DFT results

Compound & Symmetry & Method & Remark & Formation enthalpy [eV/atom] \\
\hline
ScHf$_2$TaO$_8$ & #82 & GGA-PBE & doubtful & -3.31 \\
Ag5CuSn2 & Pm & GGA-PBEsol & - & -0.02 \\
CdHgSnTe$_4$ & #82 & GGA-PBE & - & -0.33 \\
Zr$_6$CoZn & #200 & GGA-PBEsol & - & -0.06 \\
Hf$_4$RhNi & #216 & GGA-PBE & - & -0.48 \\
HfTa$_3$Si$_4$ & #51 & r2SCAN meta-GGA & doubtful: it includes the strain energy of another functional's geometry & -0.27 \\
ZrTi$_3$N$_4$ & #139 & PET-OMAD-S (machine-learned potential) & - & -1.91 \\
KGeI$_3$ & #160 & GGA-PBEsol & - & -0.93 \\
Ge$_2$Au$_2$Te$_5$ & #164 & rev-vdW-DF2 & - & -0.05 \\
Hf$_2$Si$_4$CGe$_5$ & #156 & PET-OMat-S (machine-learned potential) & - & 0.30 \\
RhCu5Al6 & Pmmm & rev-vdW-DF2 & doubtful: it includes the strain energy of another functional's geometry & -0.34 \\
SiGe & #194 & r2SCAN meta-GGA & doubtful: it includes the strain energy of another functional's geometry & 0.47 \\